Simulation summary

Task: estimate the hybrid DFT (HSE06) result for AgRh(SO4)2 (space group C2/m, #12).
Answer: theoretical bandgap 3.09 eV

Q: What does hybrid DFT (HSE06) give for Sr6P3N (space group R-3, #148)?
A: The theoretical bandgap is 1.55 eV.

Q: What does hybrid DFT (HSE06) give for monoammine lithium borohydride (space group P212121, #19)?
A: The theoretical bandgap is 7.30 eV.

Q: What does hybrid DFT (HSE06) give for FeCrTeO6 (space group Cmmm, #65)?
A: The theoretical bandgap is 3.01 eV.

Task: estimate the GW (G₀W₀@HSE06) result for Ga4SnO7 (space group Pmn21, #31).
Answer: theoretical bandgap 5.30 eV

Task: estimate the hybrid DFT (HSE06) result for Sb2Te2S (space group R-3m).
Answer: theoretical bandgap 0.46 eV

Task: estimate the r2SCAN+rVV10 result for BaLaAuS3 (space group Cmcm, #63).
Answer: theoretical bandgap 2.05 eV

Task: estimate the DFT (r2SCAN) result for SrCu3Ga2 (space group Cmmm, #65).
Answer: theoretical bandgap 0.00 eV

Q: What does hybrid DFT (HSE06) give for TlSbTe2 (space group R-3m)?
A: The theoretical bandgap is 0.42 eV.

Q: What does HSE06 with spin-orbit coupling give for Ag2CuSbS4 (space group I-42m, #121)?
A: The theoretical bandgap is 0.67 eV.

Task: estimate the DFT (r2SCAN) result for Sc5As4Te (space group R-3m).
Answer: theoretical bandgap 0.00 eV

Task: estimate the hybrid DFT (HSE06) result for cubic tripotassium antimonide.
Answer: theoretical bandgap 1.36 eV
In experiments on it, the band gap is 1.4 eV (cubic, p-type photocathode).

Q: What does hybrid DFT (HSE06) give for KMgP (space group P63/mmc, #194)?
A: The theoretical bandgap is 1.79 eV.

Task: estimate the hybrid DFT (HSE06) result for SnP2Se6 (space group R3, #146).
Answer: theoretical bandgap 1.35 eV

Q: What does an optimally tuned hybrid with spin-orbit coupling give for Pb2O3 (space group P21/c)?
A: The theoretical bandgap is 2.07 eV.

Q: What does hybrid DFT (HSE06) give for Bi2S6O21 (space group P-1, #2)?
A: The theoretical bandgap is 5.95 eV.

Q: What does DD-r2SCANH with spin-orbit coupling give for RbZnScTe3 (space group Cmcm, #63)?
A: The theoretical bandgap is 1.75 eV.

Q: What does r2SCANh give for CaSbO2I (space group P21/m, #11)?
A: The theoretical bandgap is 3.59 eV.

Task: estimate the DFT (r2SCAN) result for Cu2HgSiTe2S2 (space group C2, #5).
Answer: theoretical bandgap 0.38 eV

Q: What does hybrid DFT (HSE06) give for AlPSe4 (space group I222, #23)?
A: The theoretical bandgap is 2.86 eV.

Q: What does r2SCAN+U give for Mg8V5O16 (space group P1)?
A: The theoretical bandgap is 0.73 eV.

Task: estimate the r2SCAN+U result for NiMnSc2O6 (space group R3, #146).
Answer: theoretical bandgap 2.43 eV

Q: What does DFT (PBEsol) give for Pd4InSi (space group Pnma, #62)?
A: The theoretical bandgap is 0.00 eV.

Q: What does hybrid DFT (HSE06) give for ZnInSbSe (space group R3m, #160)?
A: The theoretical bandgap is 0.20 eV.